PBEsol+DMFT gives MoP2 (Cmc21) a largest long-lived d-shell local moment in the paramagnetic state of 0.069 Bohr magnetons, a largest equal-time local magnetic moment of any d shell of 1.706 Bohr magnetons and a quasi-particle mass in units of the bare band mass of 1.082. PBEsol+DMFT predicts that MnFe8Co3Ni4 (No. 99) has a largest long-lived d-shell local moment in the paramagnetic state of 2.088 Bohr magnetons and a largest equal-time local magnetic moment of any d shell of 2.517 Bohr magnetons. PBEsol+DMFT gives VSn3Se5Te3 (No. 156) a largest long-lived d-shell local moment in the paramagnetic state of 1.936 Bohr magnetons, a largest equal-time local magnetic moment of any d shell of 2.455 Bohr magnetons and a quasi-particle mass in units of the bare band mass of 2.622. PBEsol+DMFT gives Os3Pd4 (No. 12) (at the lattice parameters of Fe3Pd4) a largest long-lived d-shell local moment in the paramagnetic state of 0.033 Bohr magnetons, a largest equal-time local magnetic moment of any d shell of 0.807 Bohr magnetons and a quasi-particle mass in units of the bare band mass of 1.029. PBEsol+DMFT gives ZrTa4Mo (No. 38) (under biaxial strain of -3% in the (010) plane) a largest long-lived d-shell local moment in the paramagnetic state of 0.077 Bohr magnetons, a largest equal-time local magnetic moment of any d shell of 1.736 Bohr magnetons and a quasi-particle mass in units of the bare band mass of 1.015. PBEsol+DMFT gives MoCrPt6 (P4/mmm) a largest long-lived d-shell local moment in the paramagnetic state of 3.943 Bohr magnetons and a largest equal-time local magnetic moment of any d shell of 4.093 Bohr magnetons. PBEsol+DMFT predicts that MnPt4Cd3 (No. 47) has a largest long-lived d-shell local moment in the paramagnetic state of 4.102 Bohr magnetons and a largest equal-time local magnetic moment of any d shell of 4.181 Bohr magnetons. PBEsol+DMFT predicts that MnAu2In (No. 47) has a largest long-lived d-shell local moment in the paramagnetic state of 3.721 Bohr magnetons and a largest equal-time local magnetic moment of any d shell of 3.817 Bohr magnetons. PBEsol+DMFT predicts that MnFeGe (No. 59) (at 8 GPa) has a largest long-lived d-shell local moment in the paramagnetic state of 2.758 Bohr magnetons and a largest equal-time local magnetic moment of any d shell of 3.113 Bohr magnetons. PBEsol+DMFT predicts that CsTiI3 (P63/mmc) has a largest long-lived d-shell local moment in the paramagnetic state of 1.780 Bohr magnetons and a largest equal-time local magnetic moment of any d shell of 2.052 Bohr magnetons. PBEsol+DMFT predicts that CuWS4 (No. 13) (at 4 GPa) has a largest long-lived d-shell local moment in the paramagnetic state of 0.026 Bohr magnetons, a largest equal-time local magnetic moment of any d shell of 0.508 Bohr magnetons and a quasi-particle mass in units of the bare band mass of 1.009. PBEsol+DMFT gives Cr5Ir (No. 123) (at the lattice parameters of Co5Ir) a largest long-lived d-shell local moment in the paramagnetic state of 0.428 Bohr magnetons, a largest equal-time local magnetic moment of any d shell of 2.071 Bohr magnetons and a quasi-particle mass in units of the bare band mass of 1.329.